Relaxed structures from a DFT study of Fe on Si's site at the Si core of the basal 30° Shockley partial in SiC (P63mc)

They can include metastable forms and reference structures, such as a clean host or a free molecule. Learned potentials proposed many of the starting structures, and made any amorphous part.

The defect in the dipole's cell (C448FeSi447, charge +2, net moment 2 μB), relaxed in r2SCAN:
896
Lattice="19.1785 -20.1684 -0.681 18.2296 20.1684 0.7312 0 0 12.3107" pbc="T T T"
C 20.719 -0.311 0.025
Si 11.868 0.265 0.048
Si 17.145 0.312 0.037
Si 20.82 -2.2 0.141
C 15.397 -0.33 0.091
C 17.271 -17.957 0.184
Si 20.838 -17.332 0.19
C 20.888 -15.442 0.245
C 20.899 -5.351 0.246
Si 19.105 -4.729 0.233
C 19.057 -2.832 0.164
C 24.445 -2.795 0.195
Si 15.492 -2.219 0.196
Si 26.222 -2.16 0.218
C 15.554 -15.434 0.28
Si 19.117 -14.807 0.255
C 19.142 -12.913 0.288
C 24.502 -12.927 0.312
Si 15.589 -12.285 0.323
Si 20.927 -12.29 0.29
C 15.593 -10.403 0.324
C 20.933 -10.397 0.302
Si 17.37 -9.771 0.302
Si 22.715 -9.764 0.323
C 17.362 -7.879 0.286
C 22.707 -7.86 0.319
Si 15.582 -7.26 0.3
Si 20.918 -7.245 0.286
C 15.563 -5.376 0.274
Si 13.782 -4.756 0.313
Si 24.475 -4.701 0.281
C 13.743 -2.863 0.278
Si 10.25 -2.318 0.337
C 13.807 -12.904 0.363
C 10.257 -10.394 0.428
C 26.288 -10.404 0.383
Si 12.037 -9.773 0.376
Si 28.071 -9.774 0.448
C 12.033 -7.894 0.357
Si 10.253 -7.284 0.418
Si 26.285 -7.222 0.39
C 10.249 -5.414 0.422
C 26.281 -5.303 0.358
C 28.067 -7.857 0.473
Si 8.479 -4.784 0.495
Si 29.894 -4.712 0.531
C 8.486 -2.907 0.535
C 31.671 -5.348 0.588
C 29.933 -2.8 0.582
Si 4.999 -2.221 0.647
Si 8.667 0.247 0.591
C 3.219 -2.845 0.662
Si 31.756 -2.199 0.673
C 5.073 -0.328 0.746
C 31.877 -0.299 0.812
Si 3.326 0.312 0.773
Si 35.424 0.322 0.828
Si 30.161 0.372 0.857
C 3.425 2.203 0.87
Si 7.051 2.787 0.936
C 8.848 2.114 0.988
C 30.22 2.248 1.01
Si 33.749 2.85 0.952
C 7.09 4.685 0.994
Si 5.304 5.337 0.962
Si 7.112 7.857 1.039
Si 28.505 2.948 1.129
Si 10.698 5.295 1.121
Si 32.025 5.38 1.065
C 10.69 7.211 1.122
C 28.484 4.801 1.168
Si 26.707 5.419 1.247
C 26.71 7.29 1.236
Si 12.473 7.851 1.205
Si 28.487 7.906 1.175
C 12.465 9.754 1.214
Si 24.926 10.401 1.229
C 24.929 12.279 1.224
Si 12.473 12.918 1.242
C 24.99 2.265 1.327
C 12.498 4.684 1.259
C 23.181 4.755 1.329
Si 16.075 5.35 1.33
Si 21.398 5.378 1.348
C 16.053 7.247 1.284
C 21.384 7.266 1.313
Si 17.827 7.878 1.305
Si 23.152 7.899 1.287
C 17.818 9.766 1.292
C 23.15 9.775 1.267
Si 14.249 10.388 1.259
Si 19.596 10.4 1.292
C 14.252 12.292 1.278
C 19.603 12.293 1.298
Si 17.828 12.915 1.305
Si 23.158 12.909 1.269
C 17.852 14.805 1.335
C 23.174 14.791 1.299
Si 16.082 15.436 1.332
Si 21.41 15.431 1.334
C 14.342 2.19 1.425
C 19.707 2.216 1.435
Si 12.524 2.786 1.355
Si 17.915 2.839 1.432
Si 23.205 2.876 1.382
C 17.866 4.727 1.362
C 16.13 17.334 1.391
Si 17.924 17.963 1.41
C 23.367 -0.293 1.547
Si 19.806 0.322 1.544
Si 25.091 0.388 1.463
C 18 19.859 1.488
C 18.062 -0.321 1.581
Si 14.452 0.299 1.604
C 19.931 -17.959 1.714
Si 18.172 -17.327 1.732
C 16.396 -2.846 1.735
C 21.738 -2.819 1.702
Si 18.15 -2.21 1.69
Si 23.505 -2.183 1.699
C 12.664 -0.352 1.696
C 18.216 -15.439 1.788
Si 16.452 -14.802 1.819
Si 21.795 -14.815 1.794
C 21.819 -12.916 1.826
Si 18.255 -12.288 1.832
Si 23.607 -12.295 1.849
C 18.261 -10.401 1.839
Si 20.04 -9.768 1.838
C 14.695 -7.881 1.848
C 20.031 -7.871 1.826
Si 18.248 -7.253 1.818
C 18.227 -5.364 1.783
C 23.584 -5.331 1.822
Si 16.441 -4.739 1.795
Si 21.782 -4.719 1.779
C 27.195 -2.732 1.83
Si 12.828 -2.234 1.809
C 16.472 -12.912 1.852
Si 12.926 -12.273 1.913
C 12.927 -10.4 1.906
C 23.61 -10.396 1.868
Si 14.703 -9.77 1.866
Si 25.394 -9.765 1.913
C 25.388 -7.849 1.92
Si 12.913 -7.265 1.884
Si 23.598 -7.235 1.862
C 12.895 -5.38 1.868
Si 11.114 -4.758 1.944
Si 27.186 -4.677 1.905
Si 9.364 -9.773 1.976
C 9.362 -7.9 1.962
Si 7.589 -7.275 2.022
Si 28.966 -7.233 2.029
C 7.598 -5.401 2.045
C 28.974 -5.317 2.043
C 11.068 -2.832 1.951
Si 5.839 -4.75 2.104
Si 7.665 -2.259 2.116
Si 29.029 -2.192 2.112
Si 32.582 -4.725 2.15
C 5.876 -2.857 2.161
C 32.626 -2.822 2.214
Si 2.349 -2.209 2.211
C 7.826 -0.368 2.194
Si 34.433 -2.203 2.255
C 2.418 -0.314 2.289
Si 0.668 0.32 2.31
Si 6.026 0.287 2.275
C 29.26 -0.284 2.364
C 34.512 -0.306 2.353
Si 32.761 0.335 2.384
C 6.125 2.174 2.442
Si 4.346 2.82 2.426
C 32.846 2.221 2.486
C 4.395 4.713 2.485
Fe 27.622 0.533 2.609
Si 9.781 2.726 2.619
Si 31.107 2.873 2.56
C 9.792 4.645 2.624
C 31.126 4.751 2.61
Si 8.002 5.308 2.558
C 8.008 7.221 2.583
C 27.609 2.373 2.706
Si 29.374 5.416 2.695
C 29.375 7.288 2.703
Si 9.793 7.847 2.651
C 9.787 9.755 2.677
Si 11.57 10.389 2.743
Si 25.805 2.919 2.847
C 25.829 4.783 2.808
Si 13.395 5.329 2.8
C 13.376 7.231 2.759
C 24.044 7.279 2.825
Si 15.154 7.866 2.811
Si 20.491 7.888 2.849
Si 25.817 7.906 2.781
C 15.144 9.76 2.805
C 20.486 9.771 2.83
C 25.816 9.775 2.76
Si 16.925 10.395 2.828
Si 22.261 10.404 2.811
C 11.569 12.301 2.767
C 16.931 12.292 2.84
C 22.267 12.29 2.811
Si 15.153 12.914 2.826
Si 20.495 12.915 2.838
C 11.608 2.135 2.897
C 22.355 2.232 2.942
C 15.192 4.714 2.869
C 20.527 4.737 2.899
Si 18.741 5.363 2.894
Si 24.043 5.4 2.853
C 18.721 7.256 2.852
C 15.176 14.809 2.855
C 20.516 14.802 2.867
Si 18.75 15.435 2.883
C 18.793 17.33 2.939
C 17.039 2.206 2.981
Si 15.238 2.824 2.953
Si 20.569 2.851 2.961
C 15.406 -0.334 3.135
C 20.703 -0.311 3.101
C 25.98 -0.258 3.051
Si 17.149 0.311 3.094
Si 22.442 0.34 3.062
C 19.053 -2.833 3.243
Si 20.814 -2.2 3.22
C 17.27 -17.956 3.26
Si 20.839 -17.332 3.266
C 20.889 -15.442 3.322
Si 19.117 -14.807 3.333
C 15.564 -5.376 3.348
C 20.897 -5.353 3.324
Si 19.103 -4.73 3.311
C 13.744 -2.867 3.334
C 24.446 -2.784 3.274
Si 15.492 -2.222 3.261
Si 26.24 -2.153 3.317
Si 11.793 0.255 3.297
C 15.553 -15.433 3.357
C 13.807 -12.903 3.44
C 19.142 -12.913 3.366
C 24.5 -12.924 3.39
Si 15.588 -12.285 3.399
Si 20.927 -12.29 3.367
C 15.593 -10.403 3.399
C 20.933 -10.398 3.379
Si 17.371 -9.771 3.379
Si 22.714 -9.766 3.401
C 12.034 -7.894 3.434
C 17.363 -7.879 3.361
C 22.706 -7.862 3.396
Si 15.583 -7.261 3.377
Si 20.918 -7.246 3.363
C 26.282 -5.303 3.438
Si 13.783 -4.758 3.385
Si 24.477 -4.7 3.361
C 10.257 -10.392 3.505
C 26.288 -10.404 3.461
Si 12.037 -9.773 3.452
Si 28.071 -9.773 3.526
Si 10.253 -7.286 3.486
Si 26.284 -7.222 3.469
C 10.248 -5.417 3.492
C 28.067 -7.855 3.55
Si 8.476 -4.79 3.584
Si 29.89 -4.703 3.614
C 8.475 -2.917 3.645
Si 10.229 -2.316 3.598
C 31.667 -5.344 3.666
C 3.219 -2.844 3.733
C 29.922 -2.784 3.672
Si 5 -2.221 3.717
Si 31.743 -2.189 3.756
C 5.082 -0.327 3.789
Si 3.33 0.312 3.83
Si 8.594 0.262 3.84
C 31.829 -0.288 3.902
Si 35.423 0.324 3.904
C 3.428 2.202 3.944
Si 30.078 0.381 4
Si 7.037 2.802 4.021
Si 33.747 2.851 4.03
Si 5.301 5.342 4.04
C 8.813 2.138 4.085
C 30.201 2.253 4.101
C 7.083 4.695 4.073
Si 32.024 5.381 4.144
Si 7.112 7.857 4.117
C 10.219 -0.507 4.16
C 28.48 4.8 4.244
Si 10.7 5.295 4.196
C 10.691 7.212 4.199
Si 28.479 2.936 4.258
C 12.504 4.688 4.33
Si 26.707 5.421 4.33
C 26.709 7.293 4.313
Si 12.473 7.851 4.282
Si 28.486 7.909 4.251
C 12.465 9.754 4.291
C 23.15 9.776 4.344
Si 14.248 10.389 4.337
Si 24.926 10.402 4.306
C 24.929 12.281 4.3
Si 12.471 12.921 4.321
Si 23.159 12.91 4.345
C 24.984 2.26 4.413
Si 12.537 2.796 4.427
C 17.865 4.725 4.441
C 23.179 4.755 4.408
Si 16.074 5.349 4.408
Si 21.397 5.378 4.426
C 16.052 7.246 4.362
C 21.383 7.266 4.39
Si 17.826 7.877 4.383
Si 23.151 7.9 4.366
C 17.817 9.766 4.37
Si 19.596 10.4 4.37
C 14.251 12.294 4.355
C 19.603 12.293 4.376
Si 17.827 12.915 4.383
C 17.851 14.805 4.412
C 23.174 14.792 4.372
Si 16.082 15.437 4.409
Si 21.411 15.432 4.409
C 14.359 2.191 4.498
C 19.704 2.215 4.516
Si 17.912 2.837 4.511
Si 23.205 2.874 4.463
C 16.129 17.334 4.467
Si 17.923 17.963 4.487
C 23.339 -0.293 4.613
Si 19.795 0.321 4.624
Si 25.067 0.374 4.567
C 17.999 19.859 4.566
C 18.044 -0.32 4.662
Si 14.538 0.297 4.666
C 19.934 -17.96 4.791
Si 18.172 -17.328 4.809
C 16.385 -2.843 4.814
C 21.732 -2.822 4.778
Si 18.142 -2.21 4.769
Si 23.496 -2.18 4.779
C 12.849 -0.367 4.753
C 18.217 -15.439 4.866
Si 16.451 -14.802 4.897
Si 21.792 -14.811 4.872
C 16.471 -12.911 4.93
C 21.818 -12.913 4.904
Si 18.254 -12.288 4.91
Si 23.607 -12.296 4.927
C 18.26 -10.401 4.917
C 23.61 -10.396 4.947
Si 14.709 -9.775 4.944
Si 20.039 -9.768 4.916
C 14.706 -7.894 4.925
C 20.03 -7.871 4.903
Si 18.246 -7.253 4.895
Si 23.597 -7.236 4.938
C 12.928 -5.419 4.945
C 18.223 -5.364 4.861
C 23.583 -5.334 4.898
Si 16.436 -4.738 4.873
Si 21.78 -4.721 4.856
C 27.195 -2.734 4.912
Si 12.874 -2.261 4.883
Si 12.926 -12.271 4.989
C 12.928 -10.397 4.984
Si 25.394 -9.764 4.991
C 9.365 -7.892 5.041
C 25.388 -7.849 4.998
Si 12.931 -7.285 4.961
Si 11.154 -4.837 5.018
Si 27.187 -4.671 4.987
C 11.168 -3.009 5.021
Si 9.366 -9.769 5.054
Si 7.588 -7.277 5.101
Si 28.966 -7.231 5.107
C 7.59 -5.406 5.125
C 28.973 -5.317 5.122
Si 5.829 -4.756 5.182
Si 32.583 -4.724 5.227
C 5.843 -2.87 5.24
Si 7.602 -2.251 5.198
Si 29.019 -2.151 5.217
C 32.629 -2.823 5.286
Si 2.355 -2.209 5.288
Si 34.433 -2.202 5.33
C 7.615 -0.358 5.294
C 2.436 -0.313 5.364
C 34.515 -0.305 5.422
Si 0.676 0.318 5.385
Si 5.929 0.303 5.366
C 29.152 -0.259 5.501
Si 32.766 0.337 5.456
C 6.101 2.188 5.522
Si 4.335 2.832 5.506
C 32.846 2.223 5.561
Si 31.105 2.875 5.639
C 4.389 4.721 5.563
Si 8.003 5.309 5.634
Si 9.8 2.739 5.686
C 9.798 4.652 5.701
C 31.127 4.755 5.688
C 8.009 7.222 5.661
Si 9.793 7.846 5.729
C 27.584 2.372 5.788
Si 29.376 5.425 5.768
C 13.374 7.229 5.838
C 29.376 7.295 5.777
C 9.788 9.755 5.755
C 25.817 9.779 5.837
Si 11.57 10.39 5.82
C 11.569 12.302 5.845
C 10.245 -0.516 5.9
Si 25.83 2.938 5.918
C 25.819 4.799 5.886
Si 13.393 5.325 5.881
Si 24.046 5.406 5.931
C 18.721 7.256 5.929
C 24.042 7.285 5.903
Si 15.153 7.865 5.888
Si 20.492 7.888 5.927
Si 25.816 7.909 5.858
C 15.143 9.76 5.882
C 20.486 9.771 5.908
Si 16.925 10.394 5.906
Si 22.262 10.405 5.888
C 16.931 12.292 5.917
C 22.269 12.292 5.888
Si 15.153 12.914 5.904
Si 20.496 12.916 5.915
C 15.176 14.809 5.932
C 20.518 14.803 5.944
C 11.639 2.154 5.957
C 22.356 2.23 6.023
Si 15.235 2.823 6.034
Si 20.571 2.851 6.04
C 15.19 4.713 5.95
C 20.528 4.737 5.977
Si 18.742 5.363 5.971
Si 18.751 15.436 5.96
C 18.796 17.332 6.016
C 25.943 -0.288 6.079
Si 22.442 0.339 6.142
Si 27.584 0.553 6.137
C 17.037 2.206 6.063
C 15.398 -0.33 6.247
C 20.703 -0.313 6.18
Si 11.869 0.265 6.204
Si 17.146 0.312 6.193
C 17.27 -17.956 6.337
Si 20.838 -17.332 6.345
C 19.052 -2.834 6.319
Si 20.813 -2.202 6.298
C 15.553 -15.433 6.435
C 20.888 -15.442 6.4
Si 19.117 -14.807 6.41
C 19.141 -12.913 6.443
Si 20.927 -12.29 6.445
C 17.363 -7.878 6.441
Si 20.918 -7.246 6.441
C 15.563 -5.375 6.429
C 20.897 -5.354 6.402
Si 19.103 -4.73 6.388
Si 24.47 -4.702 6.439
C 13.743 -2.863 6.433
C 24.43 -2.802 6.351
Si 15.492 -2.219 6.352
Si 26.202 -2.147 6.37
C 13.806 -12.902 6.518
C 24.502 -12.927 6.468
Si 15.588 -12.284 6.478
C 15.593 -10.403 6.48
C 20.933 -10.397 6.457
C 26.288 -10.404 6.539
Si 12.038 -9.772 6.531
Si 17.371 -9.771 6.457
Si 22.714 -9.765 6.479
C 12.034 -7.893 6.512
C 22.706 -7.861 6.474
Si 15.583 -7.26 6.455
Si 26.284 -7.219 6.547
C 26.279 -5.301 6.516
Si 13.782 -4.756 6.468
Si 10.25 -2.318 6.493
C 10.258 -10.392 6.583
Si 28.071 -9.772 6.604
C 28.067 -7.855 6.628
Si 10.253 -7.284 6.573
C 10.25 -5.414 6.577
C 31.672 -5.348 6.743
Si 8.479 -4.784 6.651
Si 29.897 -4.704 6.691
C 8.487 -2.907 6.69
C 29.938 -2.8 6.745
Si 8.667 0.247 6.746
C 3.219 -2.845 6.816
Si 4.998 -2.222 6.803
Si 31.755 -2.193 6.831
C 5.072 -0.328 6.901
Si 3.325 0.313 6.928
C 31.877 -0.296 6.975
Si 35.421 0.323 6.979
C 3.425 2.203 7.025
Si 30.149 0.349 7.05
C 8.848 2.114 7.144
Si 7.051 2.787 7.091
Si 33.746 2.85 7.107
C 7.09 4.685 7.149
Si 5.304 5.337 7.117
C 30.203 2.244 7.172
Si 32.023 5.382 7.221
Si 7.112 7.858 7.194
Si 28.485 2.978 7.301
C 28.49 4.827 7.321
Si 10.698 5.295 7.277
C 10.691 7.212 7.278
Si 28.487 7.908 7.33
C 12.498 4.684 7.414
Si 26.709 5.427 7.402
C 16.053 7.246 7.439
C 26.708 7.298 7.391
Si 12.473 7.851 7.36
Si 23.151 7.901 7.444
C 12.465 9.754 7.369
C 17.818 9.766 7.447
C 23.15 9.777 7.423
Si 14.249 10.389 7.415
Si 19.596 10.4 7.448
Si 24.926 10.401 7.385
C 14.253 12.292 7.433
C 24.929 12.28 7.379
Si 12.474 12.92 7.398
Si 23.158 12.91 7.425
C 24.998 2.252 7.486
Si 12.524 2.785 7.511
Si 23.218 2.871 7.54
C 17.866 4.726 7.518
C 23.182 4.753 7.485
Si 16.076 5.35 7.485
Si 21.4 5.376 7.504
C 21.384 7.265 7.468
Si 17.827 7.877 7.461
C 19.603 12.293 7.453
Si 17.828 12.915 7.461
C 17.851 14.806 7.489
C 23.174 14.791 7.454
Si 16.082 15.437 7.486
Si 21.41 15.431 7.489
C 16.129 17.335 7.543
Si 25.068 0.357 7.62
C 14.342 2.189 7.581
C 19.708 2.216 7.594
Si 17.915 2.838 7.589
Si 17.923 17.963 7.563
C 17.998 19.859 7.64
C 18.063 -0.322 7.74
C 23.345 -0.298 7.703
Si 19.806 0.322 7.705
Si 18.15 -2.211 7.847
Si 14.453 0.298 7.759
C 19.931 -17.959 7.869
Si 18.171 -17.327 7.886
C 18.216 -15.439 7.943
Si 21.794 -14.815 7.949
C 18.227 -5.364 7.939
Si 21.78 -4.721 7.935
C 16.396 -2.846 7.891
C 21.73 -2.823 7.858
Si 23.496 -2.187 7.856
C 12.665 -0.352 7.852
Si 16.452 -14.802 7.974
C 16.472 -12.912 8.007
C 21.819 -12.916 7.981
Si 18.254 -12.288 7.987
Si 23.607 -12.295 8.004
C 18.26 -10.401 7.994
C 23.61 -10.396 8.024
Si 14.704 -9.769 8.022
Si 20.04 -9.768 7.994
C 14.695 -7.881 8.003
C 20.031 -7.871 7.982
Si 12.914 -7.265 8.039
Si 18.248 -7.253 7.973
Si 23.597 -7.235 8.018
C 12.895 -5.38 8.024
C 23.582 -5.335 7.979
Si 16.441 -4.739 7.951
C 27.206 -2.721 7.977
Si 12.829 -2.234 7.964
Si 12.926 -12.271 8.068
C 12.928 -10.398 8.062
Si 9.365 -9.773 8.132
Si 25.394 -9.764 8.068
C 9.363 -7.9 8.118
C 25.388 -7.849 8.075
Si 11.114 -4.758 8.1
Si 27.191 -4.663 8.06
C 11.068 -2.832 8.107
Si 7.589 -7.275 8.178
Si 28.967 -7.23 8.184
C 7.598 -5.401 8.2
C 28.976 -5.318 8.198
Si 5.838 -4.75 8.259
Si 32.584 -4.726 8.305
C 5.875 -2.857 8.316
Si 7.665 -2.259 8.271
Si 29.051 -2.167 8.284
C 7.826 -0.368 8.349
C 32.632 -2.825 8.368
Si 2.348 -2.209 8.366
Si 34.436 -2.203 8.41
C 2.417 -0.314 8.443
Si 6.026 0.287 8.43
C 34.523 -0.306 8.507
Si 0.667 0.32 8.463
Si 32.774 0.332 8.537
Si 27.64 0.55 8.513
C 29.276 -0.294 8.59
C 6.125 2.174 8.598
C 32.849 2.22 8.639
Si 4.345 2.82 8.581
C 4.395 4.713 8.64
Si 31.106 2.87 8.708
Si 8.001 5.308 8.713
C 8.008 7.221 8.738
Si 9.781 2.726 8.774
C 9.792 4.645 8.78
C 31.127 4.752 8.765
Si 29.375 5.423 8.849
Si 9.793 7.847 8.806
C 9.787 9.755 8.832
C 27.622 2.367 8.864
C 13.376 7.231 8.915
C 29.377 7.294 8.861
Si 25.816 7.907 8.936
C 25.816 9.776 8.916
Si 11.57 10.389 8.898
C 11.57 12.301 8.922
Si 25.853 2.927 8.987
C 15.192 4.714 9.025
C 25.829 4.792 8.96
Si 13.395 5.329 8.955
Si 18.743 5.363 9.049
Si 24.052 5.402 9.006
C 18.722 7.256 9.007
C 24.044 7.282 8.98
Si 15.154 7.866 8.966
Si 20.492 7.887 9.004
C 15.144 9.76 8.96
C 20.486 9.771 8.986
Si 16.925 10.394 8.983
Si 22.261 10.404 8.966
C 16.932 12.292 8.995
C 22.267 12.291 8.966
Si 15.154 12.913 8.981
Si 20.495 12.916 8.993
C 15.178 14.808 9.01
C 20.516 14.802 9.022
Si 18.75 15.436 9.038
C 11.608 2.135 9.053
C 17.039 2.206 9.137
C 22.361 2.229 9.099
Si 15.238 2.824 9.109
Si 20.574 2.85 9.118
C 20.529 4.736 9.055
C 18.793 17.33 9.093
C 26.069 -0.247 9.176
Si 22.452 0.338 9.222
C 15.407 -0.334 9.292
C 20.71 -0.311 9.266
Si 17.15 0.311 9.252
C 17.272 -17.957 9.415
Si 20.839 -17.333 9.421
C 19.054 -2.833 9.401
C 24.451 -2.788 9.425
Si 15.492 -2.223 9.417
Si 20.815 -2.201 9.377
Si 26.235 -2.129 9.443
C 15.555 -15.433 9.512
C 20.888 -15.442 9.478
Si 19.117 -14.808 9.488
C 19.141 -12.913 9.521
C 24.5 -12.924 9.545
Si 20.927 -12.29 9.522
C 20.933 -10.398 9.535
Si 17.371 -9.771 9.534
C 17.363 -7.879 9.517
Si 15.583 -7.26 9.533
Si 20.918 -7.246 9.52
C 15.564 -5.376 9.504
C 20.897 -5.353 9.481
Si 13.783 -4.758 9.541
Si 19.104 -4.73 9.467
Si 24.478 -4.696 9.514
C 13.744 -2.867 9.49
Si 11.792 0.255 9.452
C 13.807 -12.902 9.596
Si 15.589 -12.285 9.554
C 15.593 -10.403 9.555
C 26.288 -10.404 9.616
Si 12.038 -9.773 9.607
Si 22.714 -9.765 9.557
C 12.034 -7.893 9.59
C 22.706 -7.862 9.552
Si 10.253 -7.286 9.642
Si 26.285 -7.219 9.623
C 10.248 -5.417 9.648
C 26.283 -5.301 9.59
C 10.257 -10.392 9.663
Si 28.071 -9.773 9.681
C 28.067 -7.856 9.705
Si 8.476 -4.79 9.74
C 31.673 -5.351 9.821
Si 29.897 -4.71 9.769
C 8.474 -2.917 9.801
C 29.939 -2.807 9.829
Si 10.229 -2.316 9.753
C 3.219 -2.844 9.888
Si 5 -2.221 9.872
Si 31.756 -2.193 9.913
C 5.081 -0.327 9.944
Si 3.329 0.312 9.985
Si 8.594 0.262 9.995
C 31.871 -0.295 10.067
Si 35.428 0.322 10.059
Si 30.137 0.36 10.114
C 3.427 2.202 10.099
C 8.812 2.138 10.24
Si 7.037 2.802 10.176
Si 33.75 2.851 10.182
C 7.082 4.695 10.229
Si 5.301 5.342 10.195
C 10.219 -0.507 10.316
C 30.217 2.241 10.254
Si 32.026 5.382 10.296
Si 7.112 7.857 10.272
Si 28.498 2.936 10.368
C 28.487 4.797 10.404
Si 10.7 5.296 10.351
C 10.691 7.212 10.354
Si 12.473 7.851 10.437
Si 28.487 7.908 10.408
C 12.465 9.753 10.446
C 12.504 4.688 10.485
Si 26.712 5.419 10.477
C 16.052 7.245 10.517
C 21.385 7.265 10.546
C 26.71 7.292 10.469
Si 17.827 7.877 10.539
Si 23.153 7.9 10.52
C 17.818 9.766 10.525
C 23.15 9.776 10.5
Si 14.249 10.388 10.492
Si 19.596 10.4 10.526
Si 24.926 10.402 10.462
C 14.253 12.291 10.511
C 19.603 12.293 10.532
C 24.929 12.281 10.456
Si 12.474 12.918 10.475
Si 17.828 12.915 10.539
Si 23.159 12.91 10.5
C 23.174 14.792 10.527
C 25.006 2.265 10.559
Si 12.537 2.796 10.582
Si 23.22 2.873 10.613
C 17.865 4.725 10.596
C 23.184 4.754 10.562
Si 16.074 5.349 10.563
Si 21.401 5.377 10.58
C 17.852 14.805 10.568
Si 16.083 15.436 10.564
Si 21.41 15.432 10.564
C 16.131 17.333 10.623
Si 17.925 17.963 10.643
Si 25.123 0.385 10.67
C 14.358 2.191 10.653
C 19.706 2.215 10.67
Si 17.912 2.837 10.667
C 18.003 19.858 10.722
C 18.047 -0.32 10.819
C 23.39 -0.29 10.775
Si 14.537 0.298 10.822
Si 19.799 0.322 10.781
C 19.934 -17.96 10.947
C 21.741 -2.818 10.934
Si 18.144 -2.209 10.925
Si 23.51 -2.182 10.928
C 12.848 -0.367 10.908
Si 18.173 -17.328 10.965
C 18.217 -15.44 11.021
Si 21.791 -14.811 11.027
C 18.224 -5.363 11.017
Si 16.436 -4.738 11.029
Si 21.784 -4.719 11.011
C 16.386 -2.842 10.97
Si 12.874 -2.261 11.038
Si 16.452 -14.802 11.052
C 16.471 -12.911 11.085
C 21.818 -12.913 11.06
Si 12.927 -12.273 11.146
Si 18.255 -12.288 11.065
Si 23.607 -12.296 11.083
C 12.928 -10.399 11.139
C 18.26 -10.401 11.072
C 23.61 -10.396 11.102
Si 14.708 -9.776 11.1
Si 20.039 -9.768 11.071
Si 25.394 -9.764 11.145
C 14.706 -7.894 11.081
C 20.03 -7.871 11.06
Si 12.93 -7.285 11.117
Si 18.246 -7.252 11.051
Si 23.598 -7.234 11.094
C 12.928 -5.419 11.101
C 23.585 -5.333 11.053
Si 27.188 -4.671 11.136
C 27.199 -2.732 11.059
Si 9.366 -9.77 11.21
C 9.365 -7.892 11.196
C 25.389 -7.848 11.152
Si 11.154 -4.837 11.174
C 11.168 -3.009 11.176
Si 7.588 -7.277 11.257
Si 28.966 -7.234 11.261
C 7.59 -5.406 11.28
C 28.973 -5.323 11.276
Si 5.829 -4.756 11.337
Si 29.026 -2.176 11.349
Si 32.585 -4.728 11.382
C 5.843 -2.87 11.396
C 32.635 -2.828 11.445
Si 7.602 -2.251 11.353
Si 2.356 -2.209 11.444
C 7.615 -0.358 11.449
Si 34.438 -2.204 11.488
C 2.437 -0.314 11.521
Si 0.677 0.318 11.542
Si 5.929 0.303 11.521
C 29.174 -0.271 11.616
C 34.529 -0.308 11.585
Si 32.787 0.335 11.603
C 6.101 2.188 11.678
C 32.856 2.221 11.717
Si 4.335 2.831 11.661
C 4.388 4.721 11.718
Si 9.8 2.739 11.842
Si 31.119 2.877 11.778
C 31.131 4.754 11.842
Si 8.003 5.309 11.79
C 8.009 7.221 11.816
C 27.6 2.341 11.938
C 9.798 4.652 11.857
Si 29.378 5.418 11.919
C 29.376 7.289 11.938
Si 9.793 7.846 11.884
C 9.788 9.755 11.91
C 25.827 4.791 12.039
Si 13.393 5.325 12.036
C 13.374 7.229 11.994
Si 15.153 7.865 12.044
Si 25.818 7.906 12.013
C 15.143 9.759 12.038
C 25.817 9.777 11.993
Si 11.57 10.389 11.976
Si 22.262 10.404 12.044
C 11.57 12.3 12
C 22.269 12.292 12.044
C 10.245 -0.516 12.055
Si 27.632 0.541 12.107
C 11.639 2.154 12.112
Si 25.829 2.934 12.069
C 15.19 4.713 12.105
C 20.529 4.736 12.131
Si 18.743 5.363 12.126
Si 24.048 5.404 12.083
C 18.722 7.256 12.085
C 24.044 7.282 12.058
Si 20.492 7.888 12.081
C 20.486 9.771 12.063
Si 16.925 10.394 12.061
C 16.931 12.291 12.073
Si 15.154 12.913 12.059
Si 20.496 12.916 12.071
C 15.178 14.807 12.088
C 20.518 14.803 12.1
Si 18.751 15.436 12.116
C 17.036 2.206 12.218
C 22.361 2.231 12.172
Si 15.234 2.823 12.189
Si 20.573 2.85 12.193
C 18.797 17.331 12.172
C 26.024 -0.272 12.276
Si 22.463 0.341 12.287
